{"compound": "Pd2Zn3", "space_group": "#166", "method": "r2SCAN meta-GGA", "colour CIELAB (L*)": 85, "colour CIELAB (a*)": -2, "colour CIELAB (b*)": 14, "colour CIELAB (C*)": 14}
{"compound": "LaRu2In2B", "space_group": "#123", "method": "r2SCAN meta-GGA", "colour CIELAB (L*)": 71, "colour CIELAB (a*)": 2, "colour CIELAB (b*)": -3, "colour CIELAB (C*)": 4}
{"compound": "TiTa4W5", "space_group": "#123", "method": "r2SCAN meta-GGA", "colour CIELAB (L*)": 75, "colour CIELAB (a*)": 3, "colour CIELAB (b*)": 0.00, "colour CIELAB (C*)": 3}
{"compound": "MgCuAg", "space_group": "#129", "method": "r2SCAN meta-GGA", "colour CIELAB (L*)": 87, "colour CIELAB (a*)": 8, "colour CIELAB (b*)": 10, "colour CIELAB (C*)": 13}
{"compound": "Ni4CuGe", "space_group": "#12", "method": "r2SCAN meta-GGA", "colour CIELAB (L*)": 80, "colour CIELAB (a*)": 2, "colour CIELAB (b*)": 4, "colour CIELAB (C*)": 5}
{"compound": "ScAl3", "space_group": "#194", "method": "r2SCAN meta-GGA", "colour CIELAB (L*)": 81, "colour CIELAB (a*)": 1, "colour CIELAB (b*)": -1, "colour CIELAB (C*)": 1}
{"compound": "Ba6Sn2Ge", "space_group": "#189", "method": "r2SCAN meta-GGA", "colour CIELAB (L*)": 72, "colour CIELAB (a*)": 1, "colour CIELAB (b*)": -1, "colour CIELAB (C*)": 1}
{"compound": "Ca2La2Pd3", "space_group": "#166", "method": "r2SCAN meta-GGA", "colour CIELAB (L*)": 76, "colour CIELAB (a*)": 1, "colour CIELAB (b*)": 10, "colour CIELAB (C*)": 10}
{"compound": "Pt3ZnB", "space_group": "#166", "method": "r2SCAN meta-GGA", "colour CIELAB (L*)": 81, "colour CIELAB (a*)": 0.00, "colour CIELAB (b*)": 0.00, "colour CIELAB (C*)": 0.00}
{"compound": "IrZn7", "space_group": "Fm-3m", "method": "r2SCAN meta-GGA", "colour CIELAB (L*)": 80, "colour CIELAB (a*)": 5, "colour CIELAB (b*)": 0.00, "colour CIELAB (C*)": 5}
{"compound": "Rh4Zn", "space_group": "I4/m", "method": "r2SCAN meta-GGA", "colour CIELAB (L*)": 90, "colour CIELAB (a*)": 0.00, "colour CIELAB (b*)": 2, "colour CIELAB (C*)": 2}
{"compound": "TiNbS4", "space_group": "#10", "method": "r²SCAN+rVV10", "colour CIELAB (L*)": 67, "colour CIELAB (a*)": 0.00, "colour CIELAB (b*)": 23, "colour CIELAB (C*)": 23}
{"compound": "La3Ni4P4O2", "space_group": "#139", "method": "r2SCAN meta-GGA", "colour CIELAB (L*)": 62, "colour CIELAB (a*)": 7, "colour CIELAB (b*)": -1, "colour CIELAB (C*)": 7}
{"compound": "Hf5Si3", "space_group": "P63/mcm", "method": "r2SCAN meta-GGA", "colour CIELAB (L*)": 77, "colour CIELAB (a*)": 0.00, "colour CIELAB (b*)": 2, "colour CIELAB (C*)": 2}
{"compound": "PdInGa2", "space_group": "#63", "method": "r2SCAN meta-GGA", "colour CIELAB (L*)": 88, "colour CIELAB (a*)": 0.00, "colour CIELAB (b*)": -1, "colour CIELAB (C*)": 1}
{"compound": "ScZrTa2C4", "space_group": "#139", "method": "r2SCAN meta-GGA", "colour CIELAB (L*)": 69, "colour CIELAB (a*)": 0.00, "colour CIELAB (b*)": 0.00, "colour CIELAB (C*)": 0.00}
{"compound": "Hf4RhIn", "space_group": "P4/mmm", "method": "r2SCAN meta-GGA", "colour CIELAB (L*)": 79, "colour CIELAB (a*)": 1, "colour CIELAB (b*)": 1, "colour CIELAB (C*)": 2}
{"compound": "HoCo6Ge6", "space_group": "#191", "method": "r2SCAN meta-GGA", "colour CIELAB (L*)": 74, "colour CIELAB (a*)": -1, "colour CIELAB (b*)": 0.00, "colour CIELAB (C*)": 1}
{"compound": "MgNiIrZn", "space_group": "#216", "method": "r2SCAN meta-GGA", "colour CIELAB (L*)": 81, "colour CIELAB (a*)": 2, "colour CIELAB (b*)": 3, "colour CIELAB (C*)": 3}
{"compound": "DyCdGa", "space_group": "#189", "method": "r2SCAN meta-GGA", "colour CIELAB (L*)": 79, "colour CIELAB (a*)": 0.00, "colour CIELAB (b*)": -3, "colour CIELAB (C*)": 3}
{"compound": "Ti3Zn2Al4", "space_group": "#12", "method": "r2SCAN meta-GGA", "colour CIELAB (L*)": 71, "colour CIELAB (a*)": 0.00, "colour CIELAB (b*)": 2, "colour CIELAB (C*)": 2}
{"compound": "Sr2ScAu3Sn4", "space_group": "#115", "method": "r2SCAN meta-GGA", "colour CIELAB (L*)": 75, "colour CIELAB (a*)": 2, "colour CIELAB (b*)": 3, "colour CIELAB (C*)": 4}
{"compound": "CeZn", "space_group": "Pm-3m", "method": "r2SCAN meta-GGA", "colour CIELAB (L*)": 82, "colour CIELAB (a*)": -3, "colour CIELAB (b*)": 7, "colour CIELAB (C*)": 8}
{"compound": "MgAu12In3", "space_group": "#123", "method": "r2SCAN meta-GGA", "colour CIELAB (L*)": 86, "colour CIELAB (a*)": 3, "colour CIELAB (b*)": 7, "colour CIELAB (C*)": 8}